Calculations on a PbLaBi$_3$Nb$_2$O$_{11}$Te(001) slab in P2$_1$, #4 with DFT-r2SCAN yield an IP of 3.14 eV.
Calculations on rhodium dioxide (RhO$_2$) in Pbcn, #60 with r²SCAN+rVV10 yield a largest site-resolved magnetic moment of 0.44 Bohr magnetons, a saturation magnetization of 0.38 T, a Fermi-level spin polarization magnitude of 53 % and an energetic preference for ferromagnetism over the lowest-lying alternative ordering of 33 meV per magnetic atom.
Calculations on the (201) face of aluminum phosphide (AlP) in P4$_2$/mnm, #136 with DFT-r2SCAN yield a surface energy γ of 0.91 J m⁻².
With linear response in r²SCAN, we obtain for BaAu in Cmcm, #63 an electron-phonon coupling constant λ (r2SCAN) of 0.40.
With DFT-HSE06, we obtain for FeB$_2$O$_4$ in I$\bar{4}$, #82 a static dielectric constant of 11.5.
With r²SCAN with the gap of HSE06, with independent particles, we obtain for beta-NaFeO2-type magnesium silicon nitride a maximum principal long-wavelength index of refraction of 1.98 and an effective single-oscillator energy of 10.3 eV.
Calculations on CdAs in Pbca (temperature: 300, bands: hse06, carriers: holes, doping: 19) with AMSET without the carriers' screening of phonons (r²SCAN's bands fitted to HSE06's, with spin-orbit coupling) yield an AMSET thermopower at room temperature for 10¹⁹ cm⁻³ hole doping of 257 μV K⁻¹, a maximum p-type power factor at room temperature from AMSET of 15.0 μW/(cm K²), an AMSET best-axis power factor S²σ at optimal hole doping at room temperature of 19.8 μW/(cm K²), a p-type power factor anisotropy at room temperature (AMSET, best-axis peak over worst-axis value at the same doping) of 1.8 and a dimensionless figure of merit at room temperature, optimized over hole concentration, for an assumed phonon thermal conductivity of 0.32.
Calculations on PZT 50/50 (Pb$_2$ZrTiO$_6$) in P4mm, #99 with DFT-r2SCAN yield a B$_0$ of 108 GPa. When PbZr0.5Ti0.5O3 (alloy) is measured, the bulk modulus is 76 GPa (ceramic, sample possibly porous).
With r²SCAN+rVV10, we obtain for Ba$_6$IrPtBi in P312, #149 an atomic volume of 46.2 Å3/atom.
With DFT-r2SCAN, we obtain for epsilon-NiIn in P6/mmm a theoretical band gap E$_g$ of 0.00 eV.
With r²SCAN+rVV10, we obtain for a HgIn$_4$P$_4$S(11$\bar{2}$0) slab in R3m, #160 an IP of 5.57 eV.
With DFT-r2SCAN, we obtain for Hf$_2$ReAl in Fm$\bar{3}$m, #225 a net magnetization of 0.00 μB per atom.
Calculations on a Gd$_2$Ir$_3$Zn(20$\bar{2}$5) slab in R$\bar{3}$m, #166 with DFT-r2SCAN yield a surface energy γ of 1.68 J m⁻².
Calculations on Ag4Bi2O5 in Pnna (temperature: 300) with r²SCAN+rVV10 yield a phonon thermal conductivity κ$_{ph}$ in the direction where it is highest, from the Boltzmann equation with r2SCAN at room temperature of 1.20 W m-1 K-1, a lattice contribution to the thermal conductivity at room temperature (directional average, single isotope per element, r2SCAN + BTE) of 0.99 W m-1 K-1, a four-phonon contribution to the total scattering rate of heat-carrying phonons at room temperature (BTE, r2SCAN) of 16.3 %, a κ-weighted median phonon MFP (r2SCAN, BTE, 300 K) of 8.2 nm, a r2SCAN-BTE κ$_l$ ∥ a at room temperature of 1.20 W m-1 K-1 and a r2SCAN lattice thermal conductivity κ$_L$ in the b direction at room temperature from the phonon Boltzmann equation of 0.84 W m-1 K-1.
With HSE06+D3, we obtain for Ca$_2$TeI$_2$ in Immm, #71 a theoretical band gap E$_g$ of 2.97 eV.
Calculations on Ca$_4$ScN$_3$ in R$\bar{3}$m, #166 (spin-orbit: if heavy) with DFT-r2SCAN yield a 300 K resistivity of 8-nm-wide square nanowires from r2SCAN, corrected for spin-orbit interaction where applicable of 21.4 micro-ohm cm and a density × phonon-limited electrical resistivity at room temperature of 19.6 μΩ cm g/cm³.
Calculations on a GeSi$_3$C$_4$(112) slab in I$\bar{4}$2m, #121 with DFT-r2SCAN (remark: may be polar) yield a surface energy γ of 3.36 J m⁻².
Calculations on Mn$_2$Sb$_2$S$_5$ in C2/m, #12 with PBEsol+U, on the structure from r²SCAN+rVV10 yield a clamped-ion dielectric permittivity ε(∞) of 15.78.
Calculations on nantokite (copper(I) chloride) with r²SCAN with the gap of HSE06, with independent particles yield an extinction coefficient k of the film at 193 nm of 0.54 and a n$_{film}$(193 nm) of 2.41.
With Boltzmann equation in PET-MAD, on a structure that the potential relaxed and DFT didn't, we obtain for TiSn$_5$O$_{12}$ in Cmmm, #65 (temperature: 300) a proportion of heat-carrying phonon scattering due to 4-phonon interactions at room temperature (Peierls-Boltzmann equation, machine-learning force field) of 3.0 %, a thermal-conductivity-weighted median phonon mean free path at room temperature from the BTE with a machine-learning interatomic potential of 56.4 nm, a lattice contribution to the a-axis thermal conductivity at room temperature (MLFF + BTE) of 19.35 W m-1 K-1, a lattice contribution to the thermal conductivity along b at room temperature (Boltzmann transport, ML interatomic potential) of 20.81 W m-1 K-1 and a lattice contribution to the c-axis thermal conductivity at room temperature from Boltzmann transport theory with a machine learning potential (MLP) of 26.88 W m-1 K-1.
Calculations on Rb10Pt9S14 in R3m with DFT-HSE06 yield a theoretical direct band gap of 2.10 eV.
With DFT-r2SCAN, we obtain for Cr$_4$SiB$_4$ in Immm, #71 a B$_0$ of 273 GPa.
With DFT-r2SCAN, we obtain for beryllium sulfide (BeS) in Imm2, #44 an elastic shear modulus of 51 GPa and a modulus of elasticity of 125 GPa.
Calculations on MnAl$_2$Sb$_2$Te in P3m1, #156 with DFT-HSE06 yield a theoretical band gap E$_g$ of 1.86 eV.